* bare Au(111), ordered monolayer of the phosphonic acid C12H24F3O3P (R-PO(OH)2 → RPO3H* + ½ H2, R = 12,12,12-trifluorododecyl): optB88-vdW on rev-vdW-DF2 geometries (remark: not checked against measurements; without the herringbone reconstruction; a small difference, which magnifies errors) incremental reaction energy per added molecule (3.43 → 3.92 nm⁻², negative if exothermic) -1.9 eV, incremental reaction energy per added molecule (3.92 → 4.58 nm⁻², negative if exothermic) -2.6 eV
* amorphous gallium zinc oxide with an atomic Ga:Zn ratio of 1:2, O atom (bonded to 3 Ga; 2.98 Å from the defect) at an O vacancy (charge +2; the missing O was bonded to 1 Ga and 3 Zn; nearest metals Zn at 2.3 Å, Zn at 2.4 Å, Zn at 2.7 Å, Ga at 3.0 Å and Ga at 3.5 Å): HSE06 on r2SCAN geometries (remark: such values missed their lab check; a learned potential made the glass) ¹⁷O C_Q 5.32 MHz
* hydroxylated α-Al2O3(0001), with 15.3 bridging OH per nm², C atom (in a molecule with no bond to the surface; bonded to 3 H and N; one of 4 alike) of intact adsorbed Mo(NtBu)2(NMe2)2, coverage 0.73 per nm²: PBEsol ΔSCF on r2SCAN+rVV10 geometries (remark: its lab check passed, but had no case like this) C 1s core-level binding energy (CLBE, from the surface's pre-adsorption vacuum level, aligned to one measured peak) 289.82 eV
* β-Ga2O3 (space group C2/m), Ge on Ga's site next to interstitial O, charge 0, spin 1/2, on the Ga site with 4 O at a mean 1.84 Å, about C1 symmetry, nucleus: O with 1 Ge at 1.88 Å, 1 Ga at 1.99 Å and 1 O at 2.00 Å, part of the defect and with the most spin: r2SCAN on HSE06 geometries (remark: this charge is never the stable one) electric quadrupole interaction constant eQV_zz/h of O-17 -9.07 MHz, spin-up minus spin-down electron count in the atom's Voronoi cell 0.583 electrons
* magnesium oxide (MgO) (space group Fm-3m), Co atom occupying a Mg lattice site, charge -1, spin 1, about Oh symmetry, nucleus: Mg with 6 O at 2.01 to 2.11 Å, 4.22 Å from the atom with the most spin, mean of 6 alike: r2SCAN on HSE06 geometries (remark: the isotropic part lacks core polarization) ²⁵Mg Fermi contact term a_iso -1.13 MHz, ²⁵Mg axial hyperfine parameter b (A∥ = a + 2b) -0.13 MHz
* amorphous In-Ga-Zn oxide (In:Ga:Zn = 10:1:1), O atom (bonded to 4 In; 1.64 Å from the defect) at an O vacancy (charge +2; the missing O was bonded to 4 In; nearest metals In at 2.0 Å, In at 2.2 Å, In at 2.3 Å, In at 2.3 Å and Ga at 3.4 Å): HSE06 on r2SCAN geometries (remark: such values missed their lab check; a learned potential made the glass) ¹⁷O C_Q -2.81 MHz
* uncovered (110) face of tungsten, Cl atom (bonded to Ti, and to W of the surface; one of 4 alike) of intact adsorbed TiCl4, θ = 0.88 nm⁻²: r2SCAN on r2SCAN+rVV10 geometries (remark: at best metastable, as a reacted form is lower) Bader atomic charge q(Cl) in the electronic ground state -0.64 e, Bader charge of Cl with the core hole (hole charge included) -0.08 e, Bader electrons gained by the adsorbate upon core-hole creation (overestimates the charge transfer) 0.61, initial-state Cl 2p3/2 CLS range over like atoms (max − min) 0.29 eV
* heterobilayer of PtSSe over PtS2, stacked AbC AcB, with atomic planes Se, Pt, S from the bottom up in the upper layer, sites labeled bottom to top, uppercase for anions and lowercase for cations, strained to the same lattice parameter: rev-vdW-DF2 (remark: not checked against measurements) ΔV (top vacuum − bottom vacuum) -403.8 mV, ω_shear (rigid layers) 20.7 1/cm, rigid-layer compressional mode frequency 29.4 1/cm
* hydroxyl-covered anatase TiO2(001) with a terminal OH density of 4.7 × 10¹⁴ cm⁻², O atom (bonded to H and C, and to Ti of the surface) of intact adsorbed BuOH, θ = 0.78 nm⁻²: r2SCAN+rVV10 (remark: the real surface's full reconstruction is left out) O–H bond length 0.96 Å, O–C bond length 1.45 Å, O–Ti(surf) bond length 2.16 Å, vertical offset Δz from the highest non-H atom of the pre-adsorption surface 0.6 Å
* amorphous indium gallium oxide with an atomic In:Ga ratio of 1:5, O atom (bonded to 3 Ga; 3.03 Å from the defect) at an O vacancy holding one H (charge +1; as H on metal; the missing O was bonded to 3 Ga; nearest metals Ga at 1.9 Å, Ga at 2.2 Å, Ga at 2.5 Å, Ga at 3.4 Å and Ga at 3.4 Å): r²SCAN (remark: not checked against measurements; a learned potential made the glass; includes a lasting rearrangement of the glass; without the cell's charged background, about 0.2 eV higher per unit of positive charge; with the core hole its sign may differ) initial-state contribution to the O 1s binding energy shift from the average over O atoms in the defect-free film 0.11 eV, initial-state O 1s core-level binding energy shift relative to the same atom in the defect-free structure 0.23 eV
* gaseous RhCp(CO)(CNMe), name: carbonyl(cyclopentadienyl)(methyl isocyanide)rhodium: binary-encounter-Bethe (BEB) theory on G0W0 levels//ωB97X-D3(BJ) (remark: not checked against measurements) total EI cross section (8 eV) 0.406 Å², total EI cross section (10 eV) 1.66 Å², total EI cross section (12 eV) 3.35 Å², total EI cross section (15 eV) 6.43 Å², total EI cross section (20 eV) 12.5 Å², total EI cross section (30 eV) 21.2 Å²
* amorphous Al2O3 between TaN(001) electrodes, Ta atom (bonded to 6 N at 2.13 to 2.30 Å; 4.4 Å into the electrode from the electrode's outer plane) in a stack: r2SCAN ΔSCF (remark: atoms' shifts narrowly missed their lab check; one small model of the interface; the stack has a lower, rebuilt form) Ta 4f XPS binding energy difference (solid vs. Fermi level minus gas-phase TaF5 vs. vacuum level) -11.81 eV, Ta 4f chemical shift from the mean binding energy in the electrode interior -0.04 eV